| crystal | functional | remark | d_min(Rh–Al), adsorbate Rh to surface Al [Å] | shortest adsorbate-surface Rh-Rh bond length [Å] | d_min(Cl–Rh), adsorbate Cl to surface Rh [Å] | d_min(Cl–Al), adsorbate Cl to surface Al [Å] | largest Rh-Cl bond length inside the adsorbate [Å] |
|---|---|---|---|---|---|---|---|
| RhCl3 adsorbed on Al/Rh-terminated RhAl(110) | rev-vdW-DF2 | some starts fell apart, so it may be short-lived | 2.53 | 2.62 | 2.48 | 2.55 | 2.55 |